| compound | symmetry | system | method | remark | initial-state Hf 4f core-level binding energy shift relative to the pristine crystal for an atom 3.9 Å from the defect center [eV] |
|---|---|---|---|---|---|
| monoclinic HfO2 | P21/c | Ag on Hf's site, charge -3 | r²SCAN | such values missed their lab check, which had only other elements; the frozen core may make Hf's shifts 10 to 20% too large | -0.85 |